Calculated properties

compound	space group	system	functional	remark	result
tin monoxide (SnO)	Pmn2₁, No. 31	[100], [010] shear strain component = +2.25%	r²SCAN+rVV10	-	energy relative to the unstrained cell 0.205 meV/atom; shear stress 0.150 GPa
hafnium disulfide (HfS₂)	R3̄m, No. 166	-1% uniaxial deformation along [0001]	r²SCAN+D3(BJ)	-	energy relative to the unstrained cell 0.335 meV/atom; uniaxial stress, positive in tension -0.371 GPa
barium aluminum niobate (Ba₂AlNbO₆)	Fm3̄m, No. 225	+1% uniaxial deformation along [111]	MACE-MPA-0 (machine-learned potential)	-	energy relative to the unstrained cell 1.153 meV/atom; uniaxial stress, positive in tension 2.816 GPa
MnAu₂Ga	Fm3̄m, No. 225	+2.4% uniaxial deformation along [110]	r²SCAN+rVV10	doubtful: the k-mesh, or the interpolation on it, may be too coarse	energy relative to the unstrained cell 0.825 meV/atom; uniaxial stress, positive in tension 0.132 GPa
Ba₃CaTe₄	Cmmm, No. 65	(001) biaxial strain, ε = -2%	PET-MAD-S 1.6+D3(BJ) (machine-learned potential)	-	energy relative to the unstrained cell 6.773 meV/atom; mean in-plane stress, positive in tension -1.408 GPa
stannite silver zinc tin sulfide	-	+1% biaxial (110) strain at constant perpendicular cell length	PET-OMAD-S (machine-learned potential)	-	energy relative to the unstrained cell 2.024 meV/atom; mean in-plane stress, positive in tension 1.406 GPa
gallium nitride (GaN)	R3m, No. 160	(0001) biaxial strain, ε = +0.8%	r²SCAN	-	energy relative to the unstrained cell 2.046 meV/atom; mean in-plane stress, positive in tension 3.558 GPa
wurtzite-derived zinc silicon nitride	-	[001], [100] shear strain component = +5.4%	GGA-PBEsol	-	energy relative to the unstrained cell 8.838 meV/atom; shear stress 5.106 GPa
NaYIn2Br6	R3	+1.8% shear strain between [0001] and [11-20]	GGA-PBEsol	-	energy relative to the unstrained cell 0.213 meV/atom; shear stress 0.113 GPa
YRhTe	F4̄3m, No. 216	(111) biaxial strain, ε = -1.6%	GGA-PBEsol	-	energy relative to the unstrained cell 6.871 meV/atom; mean in-plane stress, positive in tension -3.091 GPa
Sn₅S₂Te₃	Cm, No. 8	(001) biaxial strain, ε = -1%	GGA-PBEsol	-	energy relative to the unstrained cell 1.249 meV/atom; mean in-plane stress, positive in tension -0.756 GPa
zinc metatitanate (ZnTiO₃)	Cmc2₁, No. 36	+3% [010] uniaxial strain, lateral dimensions fixed	optB86b-vdW	-	energy relative to the unstrained cell 5.445 meV/atom; uniaxial stress, positive in tension 5.683 GPa
Hg2Mg4SeTe5	P3m1	-1.6% uniaxial strain along [11-20]	PET-OMat-S (machine-learned potential)	-	energy relative to the unstrained cell 0.954 meV/atom; uniaxial stress, positive in tension -0.561 GPa
Mg₂CdHgZn₂Te₆	P2, No. 3	(001) biaxial strain, ε = +1.2%	PET-OMat-S (machine-learned potential)	-	energy relative to the unstrained cell 2.034 meV/atom; mean in-plane stress, positive in tension 0.905 GPa
Ti₂Ge₅C₇	R3m, No. 160	(0001) biaxial strain, ε = -2.4%	GFN1-xTB (tight binding)	-	energy relative to the unstrained cell 15.77 meV/atom; mean in-plane stress, positive in tension -8.966 GPa
Sr₂Au₃Ge	R3̄m, No. 166	(0001) biaxial strain, ε = -1.5%	MACE-MPA-0 (machine-learned potential)	-	energy relative to the unstrained cell 2.077 meV/atom; mean in-plane stress, positive in tension -0.956 GPa
Nb2O5	C2/m	+1.6% uniaxial strain along [100]	r²SCAN	-	energy relative to the unstrained cell 0.473 meV/atom; uniaxial stress, positive in tension 0.535 GPa
rock-salt magnesium oxide	-	+2% [001] uniaxial strain, lateral dimensions fixed	DFT-LDA	-	energy relative to the unstrained cell 3.363 meV/atom; uniaxial stress, positive in tension 5.753 GPa
Ta₂Co₃Cu	R3̄m, No. 166	[0001], [11̄00] shear strain component = +2.25%	EAM (force field)	-	energy relative to the unstrained cell 1.323 meV/atom; shear stress 1.443 GPa
GaAl₂PAs₂	I4̄m2, No. 119	(001) biaxial strain, ε = +2.4%	GGA-PBEsol	-	energy relative to the unstrained cell 8.526 meV/atom; mean in-plane stress, positive in tension 2.583 GPa
Al4GaN5	Immm	-1.2% biaxial strain in the (001) plane	GGA-PBEsol	-	energy relative to the unstrained cell 5.095 meV/atom; mean in-plane stress, positive in tension -8.154 GPa
BeO	P42/mnm	+4.5% biaxial strain in the (110) plane	MACE-MPA-0 (machine-learned potential)	-	energy relative to the unstrained cell 37.00 meV/atom; mean in-plane stress, positive in tension 17.17 GPa
Si₇C	Pmm2, No. 25	+2.4% uniaxial deformation along [010]	Tersoff (force field)	-	energy relative to the unstrained cell 5.036 meV/atom; uniaxial stress, positive in tension 3.982 GPa
In2GaP3	P3m1	-2.25% biaxial strain in the (0001) plane, other dimensions held	PET-OMat-S (machine-learned potential)	-	energy relative to the unstrained cell 12.45 meV/atom; mean in-plane stress, positive in tension -3.785 GPa